First-principles data

Q: What does scalar-relativistic ωB97M-V give for a free pair of neutral fluorine and tin atoms (lowest electronic state found, head-on collision, by centre-of-mass energy) (remark: not checked against measurements)?
A: The r_min(E = 1000 eV) is 0.4831 Å and the r_min(E = 3000 eV) is 0.315 Å.

Q: What does scalar-relativistic Hartree-Fock give for a free pair of neutral carbon and barium atoms (lowest electronic state found, head-on collision, by centre-of-mass energy) (remark: not checked against measurements)?
A: The r_min(E = 1000 eV) is 0.4418 Å and the r_min(E = 3000 eV) is 0.2798 Å.

Q: What does scalar-relativistic LDA give for a free pair of neutral tin and barium atoms (lowest electronic state found, head-on collision, by centre-of-mass energy) (remark: not checked against measurements)?
A: The r_min(E = 1000 eV) is 0.739 Å and the r_min(E = 3000 eV) is 0.533 Å.

Q: What does scalar-relativistic Hartree-Fock give for an isolated pair of neutral Ge and Rh atoms (lowest electronic state found, head-on collision, by centre-of-mass energy) (remark: not checked against measurements)?
A: The r_min(E = 1000 eV) is 0.623 Å and the r_min(E = 3000 eV) is 0.4518 Å.

Q: What does scalar-relativistic CCSD(T) give for a free pair of neutral argon and calcium atoms (lowest electronic state found, head-on collision, by centre-of-mass energy) (remark: not checked against measurements)?
A: The r_min(E = 1000 eV) is 0.4675 Å and the r_min(E = 3000 eV) is 0.3033 Å.

Task: estimate the scalar-relativistic CCSD(T) result for a free pair of neutral helium and argon atoms (lowest electronic state found, head-on collision, by centre-of-mass energy) (remark: the same calculation in r2SCAN missed its lab check on noble gases' repulsion below 80 eV).
Answer: r_min(E = 1000 eV) 0.1906 Å and r_min(E = 3000 eV) 0.0963 Å

Q: What does scalar-relativistic PBE0 give for an isolated pair of neutral Ag atoms (lowest electronic state found, head-on collision, by centre-of-mass energy) (remark: not checked against measurements)?
A: The r_min(E = 1000 eV) is 0.705 Å and the r_min(E = 3000 eV) is 0.509 Å.

Task: estimate the scalar-relativistic LDA result for a free pair of neutral arsenic and osmium atoms (lowest electronic state found, head-on collision, by centre-of-mass energy) (remark: not checked against measurements; lacks spin-orbit coupling, which matters here).
Answer: r_min(E = 1 eV) 1.676 Å, r_min(E = 3 eV) 1.635 Å, r_min(E = 10 eV) 1.530 Å, r_min(E = 30 eV) 1.368 Å, r_min(E = 100 eV) 1.131 Å and r_min(E = 300 eV) 0.903 Å